First-principles data

* ZrMn6Ge5Sb in P-6m2: r2SCAN (remark: the magnetic order is undecided) maximum local magnetic moment 2.58 Bohr magnetons, magnetic polarization J 0.00 T, spin polarization ratio at the Fermi energy (absolute value) 0.00 %, energy by which FM order is favored over the best competing order -2 meV per magnetic atom
* Mn2CrTe3 in Ibam: r2SCAN cell volume per atom 29 A^3/atom
* L12 Mn3Sb in Pm-3m: r2SCAN maximum local magnetic moment 4.01 Bohr magnetons, magnetic polarization J 0.57 T, spin polarization ratio at the Fermi energy (absolute value) 49 %, energy by which FM order is favored over the best competing order -119 meV per magnetic atom
* SnWO3 in R3m: r2SCAN+rVV10 magnetic moment 0.0 μB per atom
* Sn2C in Pmma: r2SCAN E_form 0.1 eV atom⁻¹
* FeNiAs in P4/nmm, (102) surface: r2SCAN work function φ 4.7 eV
* YMnInO5 in P4/nmm: r2SCAN+U cell volume per atom 12 A^3/atom
* La2TbTiO6 in P-62m: r2SCAN+U E_form -3.7 eV atom⁻¹
* Mg14ZnFeO16 in Pmmm: r2SCAN+U cell volume per atom 9 A^3/atom
* BeSi2O5 in Ccc2: r2SCAN+rVV10 modulus of rigidity 59 GPa, Young modulus 141 GPa
* GaSiAsO5 in C2/c: r2SCAN+rVV10 volumetric mass density 4.00 g/cm3, signed distance to the hull of all other phases (positive above) 54 meV per atom, cohesive energy per atom 5.31 eV atom⁻¹
* MnCo2B in Immm, (0 1 3) slab: r2SCAN surface formation energy 1.4 J/m²